Simulation summary

crystal & symmetry & system & functional & remark & mean electron effective mass [electron masses] \\
\hline
Li$_3$NbS$_4$ & P$\bar{4}$3m & (001) plane strained biaxially by +1.5% & DFT-PBEsol & doubtful & 1.87 \\